* HfZrO4 (Pc), Co on Hf's site, net spin 3 μB at charge -2 and 2 μB at charge -3: HSE (remark: such barriers missed their lab check, and real ones can be far lower) height of the crossing point above the initial-state minimum in the configuration coordinate diagram, electron capture at q = -2 0.23 eV
* a-SiO2 with an OH site density of 4.1 sites/nm², RuO4 adsorbed on a full inhibitor layer of pivalic acid (bound by tBuCOOH + OH* → C5H9O2* + H2O; 2.8 per nm²), less one molecule per cell,, surface cell area 1.45 nm², p = 10 Pa: transition-state theory on optB88-vdW//r2SCAN+rVV10 (remark: not checked against measurements; one patch of a glass that a learned potential made; the slab has a lower form; with estimated vibrations) lg θeq for molecular adsorption at 250 °C, with no reactions considered -5.9
* ruthenium (Ru) (P6_3/mmc, hexagonal), atomic chlorine adsorbed on the (0001) surface, Cl in a mid-terrace fcc site, bound to 3 terrace Ru atoms, one Cl per 8.1 Å of step, close-packed A step (square microfacet), unreconstructed vicinal (01-19) surface, alternating A and B steps, mean terrace width 10.5 Å: GGA-PBEsol (remark: converged only to about 0.04 eV) work-function shift Δφ with respect to the clean surface -0.08 eV
* IGZO (InGaZnO4) (P2/m, monoclinic), Ga-vacancy pair (GaZn–VIn), Ga and Zn ordered in rows, charge -1, spin 1/2, on the In site with 6 O at a mean 2.19 Å, about Cs symmetry, nucleus: O with 1 Zn at 2.02 Å and 2 In at 2.22 to 2.23 Å, with the most spin: r2SCAN on HSE06 geometries electric quadrupole interaction constant eQV_zz/h of O-17 -12.3 MHz, spin density integrated over the atom's Voronoi cell 0.804 electrons
* bare (111)-oriented Cu2O surface, ordered monolayer of the thiol C2H6S (R-SH → RS* + H*, R = ethyl, H* on a surface anion), 4.84 × 10¹⁴ molecules/cm², 3 per cell: rev-vdW-DF2 (remark: this kind of calculation missed its lab check; such changes were mostly too negative; a non-stoichiometric surface may be more stable; the molecules pull a cation off the surface, and may etch it) ΔΦ (vacuum level shift, no band bending) -1.49 eV
* the reaction Ti(CH3CH(CH3)O)2* → Ti(CH3CH(CH3)O)(CH3C(CH3)O)* + H* on Al-terminated γ-TiAl(110): rev-vdW-DF2 (remark: this method missed its lab check; the barrier may be too low, as DFT didn't follow the whole path) reaction barrier measured from the adsorbed reactant 0.89 eV
* [Ni(C2H7NO)2(H2O)2]²⁺ in aqueous solution, octahedral, triplet, ligand bound by 2 alcohol OH and 2 amine N, protonated at coordinated alcohol O ×2; ligand, in any protonation state: ethanolamine: B3LYP-D4/C-PCM with 12 explicit outer waters average Ni–N(amine) bond length 2.091 angstrom, mean bond length from Ni to the ligand's alcohol OH 2.145 Å, mean Ni–O(H2O) bond length 2.101 angstrom, number of hydrogen bonds accepted from the solute by outer-shell water molecules 7, number of hydrogen bonds donated to the solute by outer-shell water molecules 3
* 2H-aluminum nitride, N-on-Al antisite defect (NAl), charge -1, spin 1/2, about Cs symmetry, nucleus: Al with 4 N at 1.87 to 2.06 Å, 3.12 Å from the atom with the most spin, mean of 2 alike: DD-PBE0 on HSE06 geometries (remark: the isotropic part lacks core polarization) isotropic hyperfine parameter a for ²⁷Al 27.6 MHz, b(²⁷Al) = (A∥ − A_iso)/2 2.58 MHz
* 4H-silicon carbide (P6_3mc, hexagonal), substitutional Ca on the C site (CaC), site 2b, first coordination shell 4 × Si, average site–Si distance 1.88 Å: r²SCAN Bader charge on Ca for defect charge state q = +4 1.27 e, Bader charge on Ca for defect charge state q = +3 1.25 e, Bader charge on Ca for defect charge state q = +2 1.20 e, Bader charge on Ca for defect charge state q = +1 1.17 e, Bader charge on Ca for defect charge state q = -1 1.17 e, Bader charge on Ca for defect charge state q = -2 1.24 e
* gas-phase reaction Ir(hfac)(CO)2 → Ir(CF3)(CO)2 + CF3C(O)CHCO, hfac: hexafluoroacetylacetonate: CCSD(T)//PBE0-D3(BJ) (remark: not checked against measurements) reaction enthalpy ΔrH at T = 298 K 296.2 kJ/mol
* SiF(ads) + H(ads) → HF(ads) + Si(ads) on Si-terminated tetragonal MoSi2(112): harmonic transition-state theory on optB88-vdW//rev-vdW-DF2 (remark: the same calculation in rev-vdW-DF2 missed its lab check on barriers; the surface itself rearranges) log10(kf/s⁻¹) at 200 °C, per site at unit coverages -7.6, log10(kf/s⁻¹) at 300 °C, per site at unit coverages -3.9, log10(kf/s⁻¹) at 400 °C, per site at unit coverages -1.3
* Ti substituting for Si at the coincidence interface of C54 TiSi2(001) with Ta-terminated WC-type TaN(0001), one antisite atom per 1.38 nm², matched at 7:19 surface cells, rotated by 4.2°, TaN strained by -1.2% and -1.8%, with a the shortest axis and c the longest: RPBE (remark: the same calculation in r2SCAN missed its lab check; an idealized interface, with no sites tried inside the TaN; the conductor would break within itself first) per-antisite change in the ideal work of separation (Rice–Wang), TaN fracture surface, negative if embrittling 0.49 eV